At the HSE06 ΔSCF on r²SCAN geometries level, an O atom (neighbours Ga at 1.90 Å (which has 4 O), Zn at 1.96 Å (4 O), Zn at 2.08 Å (3 O), In at 2.23 Å (5 O); 2.67 Å from the defect) at interstitial H (charge -1; as H on metal; nearest metals Zn at 1.6 Å, Zn at 1.7 Å, Ga at 3.0 Å, In at 3.1 Å and Zn at 3.1 Å) in low-density amorphous InGaZnO4 (5.24 g/cm³) (remark: not checked against measurements; a learned potential made the glass; usually not the lowest form at this charge; includes a lasting rearrangement of the glass; without the cell's charged background, about 0.2 eV higher per unit of positive charge) shows a core-level O 1s binding-energy shift (relative to its element's mean in the defect-free film) of 0.29 eV.